rVV10 run on Hf2TiS5Se [Cm], +4.5% uniaxial strain along [100] finished: volume = 22.8 Å³/atom
LDA run on K1 O2 Ta1 [P6_3/mmc] finished: volume = 12.0 Å³/atom